* O-site vacancy at the (100)-plane 180° domain wall in Pca2₁ orthorhombic Hf0.5Zr0.5O2, tetragonal pattern preserved, polar layers aligned, layered cation ordering along c, charge state 0, defect at (0.25, 0.25, 0.25) in the nonpolar parent cell, 4-fold coordinated O site, one defect per 51 Å² of wall area: HSE06 on r2SCAN+rVV10 geometries (remark: not checked against measurements) size of its energy difference between the two domains 0.036 eV
* polar orthorhombic Pca2₁ HfO2 with Gd on an Hf site paired with a vacant O site at the 180° domain wall on (010), with tetragonal displacements continuing across the wall and no slip of the polar layers, defect associate of charge +1 occupying (0, 0, 0) and (0.25, -0.25, -0.25) in reduced coordinates of the nonpolar parent, 3-fold coordinated oxygen site, 53 Å² of wall per associate: PBEsol on r2SCAN+rVV10 geometries (remark: not checked against measurements; the defect's form is only metastable; uncorrected for its images' field, which can attract the wall; the defect changes its form as the wall passes) size of its energy difference between the two domains 0.151 eV
* La in place of Hf at the 180° domain wall on (010) in polar orthorhombic (Pca21) Hf0.5Zr0.5O2, with the tetragonal pattern kept and the polar layers in register, cations ordered in planes that alternate along c, at -2% biaxial strain across the polar axis, charge -1, defect at (0, 0, 0) of the non-polar parent's cell, one defect per 53 Å² of wall: HSE06 on r2SCAN+rVV10 geometries (remark: not checked against measurements; the periodic cell distorts the wall's potential step; uncorrected for its images' field, which can attract the wall) size of its energy difference between the two domains 0.019 eV
* interstitial O at the 180° domain wall on (010) in polar orthorhombic (Pca21) HfO2, tetragonal order parameter of equal sign on both sides, polar layers in registry, charge q = -2, defect at (0, 0, 0.5) referred to the nonpolar parent cell, 53 Å² of wall per defect: HSE06 on r2SCAN+rVV10 geometries (remark: not checked against measurements; the defect partly reverses its neighbours; the defect changes its form as the wall passes; uncorrected for its images' field, which can attract the wall) size of its energy difference between the two domains 0.000 eV
* substitutional silicon at the Hf site in the 180° polarization domain wall lying on (010) in Pca2_1 Hf0.5Zr0.5O2, with the tetragonal pattern kept and the polar layers in register, cations ordered in planes that alternate along c, at -2% biaxial strain across the polar axis, charge 0, defect at (0, 0, 0) of the non-polar parent's cell, one defect per 53 Å² of wall: r2SCAN+rVV10 (remark: not checked against measurements) size of its energy difference between the two domains 0.002 eV
* polar orthorhombic Pca2₁ HfO2 with Y on an Hf site paired with a vacant O site at the 180° domain wall on (010), with tetragonal displacements continuing across the wall and no slip of the polar layers, defect associate of charge +1 occupying (0, 0, 0) and (0.25, -0.25, -0.25) in reduced coordinates of the nonpolar parent, 3-fold coordinated oxygen site, 53 Å² of wall per associate: LDA on r2SCAN+rVV10 geometries (remark: not checked against measurements; uncorrected for its images' field, which can attract the wall; the defect changes its form as the wall passes) size of its energy difference between the two domains 0.100 eV
* Si-on-Hf substitutional defect at a head-to-tail 90° domain wall parallel to (011) in polar o-phase (Pca21) HfO2, twinning by the b/c axis swap (a,c,b), defect in charge state 0 located at (0, 0, 0) in the cell of the nonpolar parent structure, one per 74 Å² of twin wall: HSE06 on r2SCAN+rVV10 geometries (remark: not checked against measurements) size of its energy difference between the two domains 0.002 eV
* polar orthorhombic Pca2₁ ZrO2 with Y on an Zr site paired with a vacant O site at the 180° domain wall on (100), with tetragonal displacements continuing across the wall and no slip of the polar layers, defect associate of charge +1 occupying (0, 0, 0) and (0.25, -0.25, 0.25) in reduced coordinates of the nonpolar parent, 3-fold coordinated oxygen site, 51 Å² of wall per associate: PBEsol on r2SCAN+rVV10 geometries (remark: not checked against measurements; the defect changes its form as the wall passes; uncorrected for its images' field, which can attract the wall) size of its energy difference between the two domains 0.092 eV